Simulation summary

At the PBEsol level, Zn4SeTe3 (Pmm2) shows an elastic-constant Debye temperature TD of 233.5 K.
At the PBEsol level, tetragonal Zr₂AgNi (#123) shows an elastic-constant Debye temperature TD of 255.0 K.
At the PET-OMat-S (machine-learned potential) level, orthorhombic InGaAlP₃ (#44) shows an elastic-constant Debye temperature TD of 386.7 K.
At the CHGNet 0.3.0 (machine-learned potential) level, orthorhombic HfVO₄ (#31) shows an elastic-constant Debye temperature TD of 312.3 K.
According to PET-OMAD-S (machine-learned potential), Sn2Si4C5Ge (Cm) has an elastic-constant Debye temperature TD of 619.5 K.
Measurements on InAs (cubic, F-43m) find a Debye temperature of 251 K. At the PET-OMat-S (machine-learned potential) level, rock-salt InAs shows an elastic-constant Debye temperature TD of 192.2 K.
At the PBEsol level, trigonal BeCd₃Zn₂S₆ (#156) shows an elastic-constant Debye temperature TD of 279.5 K.
As measured, Ag (phase not stated) has a Debye temperature of 225 K (bulk value, not surface). At the EAM (force field) level, 2H-Ag shows an elastic-constant Debye temperature TD of 241.1 K.